Calculated properties

At the level of a mean-field microkinetic model on optB88-vdW//rev-vdW-DF2 (worse than guessing on published processes), ABC-type thermal ALD of W on W(110) (A = W(CH3)6, B = O2, C = CH3OH) (doses: 10 Pa for 2 s then 100 Pa for 10 s then 100 Pa for 10 s, with 5 s purges) (remark: this model missed its lab check; the model has no sink for the precursor's carbon, so any that stays limits growth; saturation is unsure, as dense layers rebuild the surface) shows an onset temperature of the ALD window in a scan from 50 to 400 °C of 350 °C.
According to a mean-field microkinetic model on r2SCAN+rVV10//rev-vdW-DF2 (worse than guessing on published processes), NiSi2 grown by thermal ALD on Si-terminated NiSi2(111) with the pulse sequence (EtCp)2Ni → Si3H8 (doses: 10 Pa for 2 s then 100 Pa for 10 s, with 5 s purges) (remark: this model missed its lab check; growth from the precursor alone may be false; the model has no sink for the precursor's carbon, so any that stays limits growth; saturation is unsure, as dense layers rebuild the surface; the window has gaps; a dose's limit may be the assumed depth at some temperatures) has an onset temperature of the ALD window in a scan from 50 to 400 °C of 75 °C.
At the level of a mean-field microkinetic model on rev-vdW-DF2 (worse than guessing on published processes), thermal ALD of Ru on Ru(10-11) from Ru(EtCp)(dmpd), then HCOOH (doses: 10 Pa for 2 s then 100 Pa for 10 s, with 5 s purges, dmpd: 2,4-dimethylpentadienyl) (remark: this model missed its lab check; the model has no sink for the precursor's carbon, so any that stays limits growth; rests on which adsorbates are assumed to crowd each other; the precursor may go on decomposing, so the real window may end far lower; the film may be impure) shows an onset temperature of the ALD window in a scan from 50 to 400 °C of 325 °C.
At the level of a mean-field microkinetic model on r2SCAN+rVV10//rev-vdW-DF2 (worse than guessing on published processes), Co(Me-amd)2/H2O2 thermal ALD of Co on Co(0001) (doses: 10 Pa for 2 s then 100 Pa for 10 s, with 5 s purges, Me-amd: N,N'-dimethylacetamidinate) (remark: this model missed its lab check; the model has no sink for the precursor's carbon, so any that stays limits growth; the precursor may be bound too weakly, as this method favours another spin; saturation is unsure, as dense layers rebuild the surface) shows an onset temperature of the ALD window in a scan from 50 to 400 °C of 350 °C.